Calculated properties

r2SCAN+rVV10 run on hydroxylated hexagonal La2O3(0001) at a coverage of 10.0 OH per nm², reaction O-H* + ZrCp(NMe2)3 → O-Zr(C5H5)(NMe2)2* + HNMe2 (first ligand exchange), 1.20 nm² cell finished: zero-point correction to the activation barrier (from the adsorbed state) = -0.09 eV, zero-point correction to the transition-state energy (relative to the separated reactants) = -0.04 eV, zero-point correction to the adsorption energy before reaction = 0.05 eV, zero-point correction to the reaction energy (from the separated reactants to the separated products) = 0.05 eV
r2SCAN+rVV10 run on amorphous SiO2 with an areal fluorine density of 4.1 atoms/nm², etch step (*O)SiF3 + CH3F(g) → *OCH3 + SiF4(g) (CH3F breaking the last Si-O back bond; once the site has reacted with 1 HF), at the Si that starts bonded to F at 1.56, F at 1.57, F at 1.57 and O at 1.61 Å, whose 1.61 Å bond breaks, 1.45 nm² cell (remark: one patch of a glass that a learned potential made; one site of one small amorphous model; the surface is metastable, as it has a lower form) finished: zero-point correction to the activation barrier (from the adsorbed state) = -0.04 eV, zero-point correction to the transition-state energy (relative to the separated reactants) = -0.01 eV, zero-point correction to the adsorption energy before reaction = 0.03 eV, zero-point correction to the reaction energy (from the separated reactants to the separated products) = 0.03 eV
r2SCAN+rVV10 run on Si(100)-(2×1):H, one H per surface dimer atom, reaction Si-H* + MgCp2 → Si-Mg(C5H5)* + CpH (ligand exchange on a hydrogen-ended surface), 1.18 nm² cell finished: zero-point correction to the activation barrier (from the adsorbed state) = -0.07 eV, zero-point correction to the transition-state energy (relative to the separated reactants) = -0.07 eV, zero-point correction to the adsorption energy before reaction = 0.00 eV, zero-point correction to the reaction energy (from the separated reactants to the separated products) = 0.05 eV
r2SCAN+rVV10 run on H-covered Si(001)-2×1, with one Ge atom just under the site, reaction Ge2H6(g) + H* → GeH3* + GeH4(g) (exchange with a surface group; the molecule's Ge atom gives one of its own H atoms to the leaving group, and takes the surface's) at a surface Si atom, 2.36 nm² cell (remark: the saddle covers only part of the step) finished: zero-point correction to the activation barrier (from the adsorbed state) = -0.10 eV, zero-point correction to the transition-state energy (relative to the separated reactants) = -0.07 eV
r2SCAN+rVV10 run on hydroxylated monoclinic HfO2(-111), with 2.3 terminal OH and 2.3 bridging OH per nm², reaction O-H* + SiPh(OMe)3 → O-SiPh(OMe)2* + MeOH (first ligand exchange), 1.31 nm² cell (remark: the saddle covers only a later part of the step) finished: zero-point correction to the activation barrier (from the start of the path) = -0.06 eV, zero-point correction to the transition-state energy (relative to the separated reactants) = -0.04 eV
r2SCAN+rVV10 run on glassy HfOF2, ligand transfer F* + SiCl4 → Cl* + SiFCl3, which hands Cl to a top Hf atom (originally bonded to 6 F), 1.39 nm² cell (remark: one site of one small amorphous model) finished: zero-point correction to the activation barrier (from the adsorbed state) = -0.01 eV, zero-point correction to the transition-state energy (relative to the separated reactants) = 0.02 eV, zero-point correction to the adsorption energy before reaction = 0.02 eV, zero-point correction to the reaction energy (from the separated reactants to the separated products) = 0.00 eV
r2SCAN+rVV10 run on otherwise clean germanium (001)-(2×1) surface, reaction SiH2* → SiH* + H* (decomposition of an adsorbed fragment; the group's H moves to a surface Ge atom that is bonded to its site) bridging neighbouring atoms of two dimers in one row (Ge and Ge), 2.56 nm² cell finished: zero-point correction to the activation barrier = -0.09 eV, zero-point correction to the reaction energy = -0.03 eV
r2SCAN+rVV10 run on clean Mo(110), etch step HF(g) → F (on 3 Mo) + H (on 3 Mo) (HF breaking its H-F bond), 1.12 nm² cell finished: zero-point correction to the activation barrier (from the adsorbed state) = -0.13 eV, zero-point correction to the transition-state energy (relative to the separated reactants) = -0.11 eV, zero-point correction to the adsorption energy before reaction = 0.02 eV, zero-point correction to the reaction energy (from the separated reactants to the product) = -0.03 eV
r2SCAN+rVV10 run on fluorinated α-Al2O3(0001), θ(F) = 10.2 nm⁻², ligand transfer F* + SiCl4 → Cl* + SiFCl3, which hands Cl to a top Al atom (originally bonded to 2 O and 2 F), 1.37 nm² cell (remark: the starting site has a lower form) finished: zero-point correction to the activation barrier (from the adsorbed state) = -0.01 eV, zero-point correction to the transition-state energy (relative to the separated reactants) = 0.01 eV, zero-point correction to the adsorption energy before reaction = 0.02 eV, zero-point correction to the reaction energy (from the separated reactants to the separated products) = 0.00 eV